Simulation summary

We ran DFT-PBEsol on the (1 0 0) face of tetragonal NiSrGe3 [I4mm, #107] (4.3 Å thick film) and found that its work function is 3.86 eV.
When a 2D slab of monoclinic Sn2TaS2Se4 [C2/m, #12] (2-layer-thick film) is calculated with HSE06+D3(BJ), the work function is 5.50 eV.
We ran r2SCAN+D3(BJ)-ATM on a neutral vacant Sn site (VSn) in a sheet of SnCu2Cl6 (periodic cell with 36 atoms) and found that its work function is 6.20 eV.
We ran HSE12s on the (11-20) face of rhombohedral Ga4PdRh2Y [R-3m, #166] (10.5 Å thick film) and found that its work function is 4.42 eV.
When the (10-10) surface of Y3Au5 [P-62m] (12.6 Å film) is calculated with r2SCAN+SOC, the work function is 3.51 eV.
We ran BEEF-vdW on the (100) surface of WIr3 [Pmmn] (8.7 Å film) and found that its work function is 5.51 eV.
When a 2D slab of rhombohedral CrSb3S8 [R-3m, #166] (2-layer-thick film) is calculated with vdW-DF-C09, the work function is 5.61 eV.
We ran DFT-PBEsol on the (0001) face of rhombohedral Au3Ba4 [R-3m, #166] (9.1 Å thick film) and found that its work function is 2.22 eV.